Calculated properties

Mg,Ta-codoped polar orthorhombic ZrO2 (Pca2₁) with 6.25% Mg and 12.5% Ta on the cation sites, 0 GPa, Zr26Ta4Mg2O64 quasirandom supercell, single configuration by r2SCAN+rVV10 → effective CN of Ta 6.5, average first-shell bond length of Ta 2.040 Å, effective CN of Zr 6.6, average first-shell bond length of Zr 2.139 Å, effective CN of Mg 6.2, average first-shell bond length of Mg 2.150 Å